DFT results

PET-OMat-S (machine-learned potential) gives trigonal FeCoNi₂ (112̄0) in P3̄m1, trigonal (6.2 Å thick) a surface energy of 2.43 J m-2.
PET-MAD-S 1.6 (machine-learned potential) gives the (0001) surface of GaP in R-3m (19.1 Å film) a surface energy of 1.55 J m-2. In experiments on GaP (F-43m), the surface energy is 0.94 J/m² ((110) face, fracture energy, fracture experiments).
HSE06 gives the (110) surface of Nb2MoZn in P4/mmm (6.9 Å film) (remark: doubtful: it includes the strain energy of another functional's geometry) a surface energy of 2.45 J m-2.
PBEsol gives rhombohedral CuGePS (112̄0) in R3m, rhombohedral (9.3 Å thick) a surface energy of 0.69 J m-2.
PBEsol predicts that monoclinic Sr₂YSbO₆ (0 1 0) in P2₁/c, monoclinic (11.7 Å thick) has a surface energy of 1.28 J m-2.
HSE06 gives tetragonal TiAuAl (1 1 0) in I4mm, tetragonal (8.3 Å thick) (remark: doubtful: it includes the strain energy of another functional's geometry) a surface energy of 1.57 J m-2.
r2SCAN predicts that tetragonal GdRuSi (1 0 0) in P4/nmm, tetragonal (6.3 Å thick) (remark: doubtful: it includes the strain energy of another functional's geometry) has a surface energy of 1.70 J m-2.
PET-OMAD-S (machine-learned potential) predicts that tetragonal Nb₂Ru₃In (1 1 0) in P4/mmm, tetragonal (4.5 Å thick) has a surface energy of 1.79 J m-2.
LDA predicts that the (10-10) surface of MgCd2Se3 in P-3m1 (3.4 Å film) (remark: doubtful: it includes the strain energy of another functional's geometry) has a surface energy of 0.54 J m-2.
PBEsol predicts that orthorhombic IrPTe (0 1 0) in Pmn2₁, orthorhombic (19.6 Å thick) has a surface energy of 1.43 J m-2.
r2SCAN predicts that monoclinic NaSO₂ (0 0 1) in P2/c, monoclinic (11.5 Å thick) (remark: doubtful: it includes the strain energy of another functional's geometry) has a surface energy of 0.52 J m-2.
PBEsol predicts that Heusler TiCo₂Sn (1 1 0) (8.5 Å thick) has a surface energy of 1.81 J m-2.